Calculations on the reaction BH* → B* + H* on Mo(110) precovered with 10.7 F per nm² (1.12 nm² cell) with optB88-vdW//rev-vdW-DF2 (remark: the same calculation in rev-vdW-DF2 missed its lab check on clean surfaces' barriers; the layer has a lower arrangement that the search missed; the barrier may be too high, as the path starts above the reactants' lowest state) yield a reverse barrier referenced to the products adsorbed separately of 0.53 eV and a change in transition-state energy from the clean surface, with both energies relative to the gas of 0.58 eV.

Calculations on a random O atom in amorphous InGaZnO4 (cooled at 3 K/ps) (defect-free) with LAK with a full core hole on r2SCAN geometries (remark: such values missed their lab check; a learned potential made the glass) yield a 1-standard-deviation spread in the center of gravity of the O K-edge absorption spectrum over 32 sites of 0.29 eV, a centre of gravity of the oxygen K-edge absorption spectrum in the range 528–548 eV (broadened by 1 eV, calibrated to the experimental ZnO peak), mean for the 6 sites with 2 Ga and 1 Zn nearest neighbours of 538.70 eV, a centre of gravity of the oxygen K-edge absorption spectrum in the range 528–548 eV (broadened by 1 eV, calibrated to the experimental ZnO peak), mean for the 3 sites with 1 Ga and 2 Zn nearest neighbours of 538.74 eV, a site-averaged O K-edge XANES centroid for O coordinated by 2 In + 1 Ga + 1 Zn (3 sites, range 528–548 eV, broadening 1 eV, aligned to the experimental ZnO peak) of 538.36 eV, a centre of gravity of the oxygen K-edge absorption spectrum in the range 528–548 eV (broadened by 1 eV, calibrated to the experimental ZnO peak), mean for the 3 sites with 3 In and 1 Ga nearest neighbours of 538.39 eV and a site-averaged O K-edge XANES centroid for O coordinated by 1 In + 1 Ga + 1 Zn (3 sites, range 528–548 eV, broadening 1 eV, aligned to the experimental ZnO peak) of 538.55 eV.